DFT results

Compound & Case & Functional & Remark & Result \\
\hline
amorphous SiO2 with 4.1 OH/nm² & MoO2Cl2 adsorbed on a full inhibitor layer of HCOOH (bound by HCOOH + OH* → CHO2* + H2O; 4.1 per nm²), less one molecule per cell,, 1.45 nm² cell & transition-state theory on optB88-vdW//r2SCAN+rVV10 & not checked against measurements; one patch of a glass that a learned potential made; the slab has a lower form; with estimated vibrations & E_a(molecular desorption, 400 °C) in the Arrhenius rate law 1.06 eV; log10 k_des (k_des in s⁻¹) for desorption of the intact molecule at 250 °C 7.8; log10 k_des (k_des in s⁻¹) for desorption of the intact molecule at 400 °C 10.1; log10 k_des (k_des in s⁻¹) for desorption of the intact molecule at 550 °C 11.5 \\
amorphous Si3N4 with 4.3 NH2 and 4.3 NH per nm² & tris(dimethylamino)silane adsorbed, 1.16 nm² cell & transition-state theory on rev-vdW-DF2//r2SCAN+rVV10 & not checked against measurements; one patch of a glass that a learned potential made; the reference surface relaxed to a lower form; the slab has a lower form & E_a(molecular desorption, 250 °C) in the Arrhenius rate law 0.59 eV; log10 k_des (k_des in s⁻¹) for desorption of the intact molecule at 150 °C 11.1; log10 k_des (k_des in s⁻¹) for desorption of the intact molecule at 250 °C 12.5 \\